First-principles data

formula & space group & case & theory & remark & calculated VBM–CBM gap [eV] & lab value \\
\hline
zinc-blende ZrC & F-43m & - & GGA-PBEsol & - & 0.4 & - \\
YSc4InN6 & Cm & sheared by +1.2% between the [010] and [001] axes & r²SCAN & - & 1.0 & - \\
SnGeTe2 & R-3m & under uniaxial strain of -1% in the [11-20] direction & GGA-PBEsol & - & 0.0 & - \\
HfGeO4 & P-421m & on the lattice of HfTiO4 & HSE06+D3(BJ) & - & 4.0 & - \\
GaAlPSb & Pmm2 & - & GW (G₀W₀@PBEsol) & doubtful: the step to a band edge, which was taken from another method's bands, may not hold here & 0.9 & - \\
LaTiO2Te & P4/mmm & - & WC & - & 0.0 & - \\
L12 AuCu3 & Pm-3m & under uniaxial strain of +3% in the [001] direction & DFT-LDA & - & 0.0 & unstrained AuCu3 (Pm-3m): band gap = 0 eV (a metal, no gap) \\
ZnHgSSe & Pmm2 & - & r²SCAN & - & 0.5 & - \\